Within PET-OMat-S (machine-learned potential), neutral antisite Ru on the Pt sublattice (Ru(Pt)) in monoclinic La8RuIrPt2 [P2/m] (24-atom host supercell, chemical potentials taken from the elemental phases) is found to have an E_f of 1.6 eV.

A neutral missing Rb atom (v(Rb)) in tetragonal Rb2KPdF6 [I4/m] (30-atom host supercell, chemical potentials taken from the elemental phases) was studied in PET-MAD-S 1.6 (machine-learned potential), where its E_f equals 3.6 eV.

Neutral antisite Ga on the As sublattice (Ga(As)) (site 1 of 6) in rhombohedral Ga6AlAs6Sb [R3m] (42-atom host supercell, chemical potentials taken from the elemental phases) was studied in OFR2 (remark: doubtful: it includes the strain energy of another functional's geometry), where its E_f equals 1.7 eV.

Within HSE06+D3(BJ), a neutral O interstitial defect (O(i)) in trigonal ordered HfPtS1.5Se2.5 [P3m1] (48-atom host supercell, chemical potentials taken from the elemental phases) (remark: doubtful: it includes the strain energy of another functional's geometry) is found to have an E_f of -1.1 eV.

A neutral O vacancy (site 2 of 5) in Mg2AsPO7 [Cm] (55-atom cell, from the pure elements) was studied in LDA (remark: doubtful: it includes the strain energy of another functional's geometry), where its E_f equals 2.9 eV.

Within r2SCAN+SOC, a neutral missing Ru atom (v(Ru)) (site 2 of 3) in tetragonal Ru5CoAl6 [P4/mmm] (24-atom host supercell, chemical potentials taken from the elemental phases) is found to have an E_f of 1.6 eV.

A neutral missing Pt atom (v(Pt)) (next to 6 Mg and 6 Pt) in tetragonal MgPt2 [I41/amd] (24-atom supercell, Mg-rich conditions) was studied in HSE06 (remark: doubtful: it includes the strain energy of another functional's geometry), where its E_f equals 1.1 eV.

Neutral antisite Hg on the Ca sublattice (Hg(Ca)) in hexagonal CaHg2 [P6/mmm] (36-atom supercell, Hg-rich conditions) was studied in HSE06 (remark: doubtful: it includes the strain energy of another functional's geometry), where its E_f equals 0.2 eV.

A neutral missing Cu atom (v(Cu)) (site 1 of 2) in hexagonal MgCu2 [P63/mmc] (36-atom supercell, Cu-rich conditions) was studied in PBEsol, where its E_f equals 1.0 eV.

Within PBEsol, a neutral missing Au atom (v(Au)) (next to 2 Au, 4 In and 2 Sb) in monoclinic InAu2Sb [Pm] (32-atom host supercell, chemical potentials taken from the elemental phases) is found to have an E_f of 0.6 eV.

Within WC, a neutral O interstitial defect (O(i)) in trigonal Ta4V2C3 [P3m1] (36-atom host supercell, chemical potentials taken from the elemental phases) (remark: doubtful: it includes the strain energy of another functional's geometry) is found to have an E_f of -2.7 eV.

Within r2SCAN, a neutral missing Pd atom (v(Pd)) in hexagonal Co2Pd [P-62m] (36-atom supercell, Pd-rich conditions) is found to have an E_f of 1.6 eV.

Within r2SCAN, a neutral missing Cu atom (v(Cu)) (site 1 of 2) in monoclinic RbCuCl3 [C2/c] (40-atom host supercell, chemical potentials taken from the elemental phases) is found to have an E_f of 2.7 eV.

A neutral missing O atom (v(O)) (site 5 of 10) in hilgardite-1A (Ca2H2B5O10Cl) (40-atom host supercell, chemical potentials taken from the elemental phases) was studied in PBEsol, where its E_f equals 6.0 eV.

Within optB88-vdW, a neutral missing Ti atom (Va(Ti)) (site 4 of 5) in monoclinic Ti5V3C4 [Cm] (36-atom host supercell, chemical potentials taken from the elemental phases) (remark: doubtful: it includes the strain energy of another functional's geometry) is found to have an E_f of 4.4 eV.

Within r2SCAN+SOC, a neutral missing Al atom (v(Al)) (10-fold site) in trigonal CoAl6Ge2 [P31m] (27-atom host supercell, chemical potentials taken from the elemental phases) (remark: doubtful) is found to have an E_f of 1.3 eV.